Computed values

* TiW2O8 (space group C2/m): rVV10 average nearest-neighbor distance ⟨dNN⟩ 1.820 angstrom, unit cell dimension a 9.294 angstrom, unit cell dimension b 5.912 angstrom, lattice angle β of the conventional cell 95.50 deg, average Ti-site bond length (6 nearest neighbors) 1.961 angstrom
* HfTa3C2As2 (space group P3m1): PBEsol E_form -0.79 eV per atom
* PtSe2Cl6 (space group P-1): rVV10 calculated band gap 1.49 eV
* gamma'-MoC (space group P6_3/mmc), at 4 gigapascals: PBEsol (remark: without LO-TO splitting) highest Γ-point phonon frequency 725 cm^-1
* SrHfIrAl (space group F-43m): OFR2 atomic volume 18.8 Å³/atom
* Ba2Nb2O7 (space group C2/m), at 4 gigapascals: BEEF-vdW (remark: doubtful: it relaxed to a cell whose proportions differ from the given one's by over 8%) atomic volume 18.7 Å³/atom
* V3Al (space group Cmmm): HSE06 (remark: doubtful: it includes the strain energy of another functional's geometry) E_form -0.14 eV per atom
* InAl3PAs3 (space group Pmm2), at 8 gigapascals: GW (G0W0 from PBEsol) calculated Eg (direct) 1.767 eV
* NbRuAl (space group P-6m2): r2SCAN atomic volume 15.5 Å³/atom
* Mg2Cd3Te5 (space group I-4m2): r2SCAN E_form -0.76 eV per atom
* VSTe (space group P3m1), using the SnSTe cell parameters: PBEsol+DMFT largest persistent d-electron local moment in the paramagnet 1.621 Bohr magnetons, highest instantaneous on-site magnetic moment of the d electrons 2.299 Bohr magnetons, quasiparticle mass enhancement 1/Z 3.074
* Ti2Mo2Se5Te3 (space group P3m1), +3% (0001) biaxial strain, out-of-plane dimension fixed: vdW-DF-cx calculated band gap 0.00 eV